How well do first-principles methods describe C15 Laves phase CeMg2?

### Density
| source | value | notes |
|---|---|---|
| DFT-r2SCAN | 3.78 g/cm³ | calculated |
| expt. | 3.907 g/cm³ | - |

### Band gap
| source | value | notes |
|---|---|---|
| DFT-r2SCAN | 0.00 eV | calculated |
| expt. | 0 eV | MgCu2 type, a metal, no gap |